According to optB86b-vdW, HfTi<sub>5</sub>N<sub>6</sub> (hafnium titanium nitride) (space group P-6m2) has a ΔH<sub>f</sub> of -1.85 eV/atom.
At the DFT (PBEsol) level, intermetallic Ti<sub>3</sub>Rh (space group Pm-3n) shows a ΔH<sub>f</sub> of -0.43 eV/atom.
According to r2SCAN meta-GGA, MgZn<sub>3</sub>Cl<sub>8</sub> (magnesium zinc chloride) (space group C2) has a ΔH<sub>f</sub> of -1.55 eV/atom.
According to DFT-LDA, ScTiP<sub>2</sub> (scandium titanium phosphide) (space group P4/mmm) has a ΔH<sub>f</sub> of -1.39 eV/atom.
According to HSE06 hybrid DFT, BaCa<sub>3</sub>CdTe<sub>5</sub> (barium calcium cadmium telluride) (space group Cm) (remark: doubtful: it includes the strain energy of another functional's geometry) has a ΔH<sub>f</sub> of -1.54 eV/atom.
According to r2SCAN+SOC, Rb<sub>2</sub>LiIrBr<sub>6</sub> (rubidium lithium iridium bromide) (space group P-3m1) has a ΔH<sub>f</sub> of -1.45 eV/atom.
At the MACE-MPA-0 (machine-learned potential) level, KTlS<sub>5</sub> (potassium thallium sulfide) (space group Cm) shows a ΔH<sub>f</sub> of -0.37 eV/atom.
At the DFT (PBEsol) level, Ba3Sc3Ge2SbO14 (space group P321) shows a ΔH<sub>f</sub> of -2.71 eV/atom.
According to DFT (PBEsol), TaMo<sub>2</sub>Si<sub>6</sub> (tantalum molybdenum silicide) (space group C222) has a ΔH<sub>f</sub> of -0.56 eV/atom.
At the optB88-vdW level, Al<sub>4</sub>P<sub>3</sub>Sb (space group R3m) shows a ΔH<sub>f</sub> of -0.56 eV/atom.
According to DFT (PBEsol), CdSrO2 (space group P3121) has a ΔH<sub>f</sub> of -1.86 eV/atom.
At the MS1 level, FrAlS<sub>2</sub> (francium aluminum sulfide) (space group C2/c) shows a ΔH<sub>f</sub> of -1.46 eV/atom.